DFT results

formula & space group & system & theory & remark & result \\
\hline
cubic intermetallic NbCo2Pt & Fm-3m & - & PET-OMat-S (machine-learned potential) & without LO-TO splitting & highest optical phonon frequency at Γ 170 1/cm \\
tetragonal intermetallic Ru2CoPt4Cu & P4/mmm & biaxially strained by -0.5% in the (001) plane & PBEsol & - & calculated energy gap 0.0 eV \\
cubic cobalt nitride Co4N & Pm-3m & biaxially strained by +0.75% in the (001) plane & AM05 & - & magnetic moment 1.2 Bohr magnetons per atom \\
monoclinic scandium indium tantalum oxide ScInTa2O8 & P2 & - & PBEsol & - & atomic volume 12 Å3/atom \\
cubic intermetallic Ce3FeIn & Pm-3m & - & r2SCAN & - & Hill-averaged Poisson ratio 0.343; polycrystalline longitudinal sound velocity 3.605 km/s; polycrystalline shear wave velocity 1.765 km/s; Debye temperature ΘD from the average sound velocity 199.4 K \\
orthorhombic intermetallic Ca4AuCu3 & Pmm2 & - & PET-OMat-S (machine-learned potential) & - & atomic volume 24 Å3/atom \\
Ta3WAl12 & Immm & +2% biaxial strain in the (001) plane & mBEEF & - & density of states N(E) averaged over approximately EF ± 0.4 eV 0.287 states/eV per atom \\
monoclinic tantalum zirconium tungsten carbide TaZrW2C4 & P2/m & - & PBEsol & - & density of states N(E) averaged over approximately EF ± 0.2 eV 0.334 states/eV per atom; Hill-averaged shear modulus GH 216.8 GPa; VRH Young's modulus 536.3 GPa; Hill-averaged Poisson ratio 0.237; polycrystalline longitudinal sound velocity 6.928 km/s; polycrystalline shear wave velocity 4.069 km/s \\
tetragonal barium lanthanum niobium oxide BaLa2Nb2O9 & I4/mmm & - & r²SCAN+D3(BJ) & doubtful & hole effective mass mh* harmonically averaged over directions 2.271 m₀ \\
Hf2TiPtSe8 & P2/m & at 2 GPa & HSE06 & doubtful & calculated energy gap 0.3 eV \\
cubic beryllium mercury sulfide BeHg3S4 & P-43m & - & rSCAN & doubtful: it includes the strain energy of another functional's geometry & formation energy -0.5 eV atom⁻¹ \\
rhombohedral intermetallic Hf2Mo3 & R-3m & - & r2SCAN & - & atomic volume 18 Å3/atom \\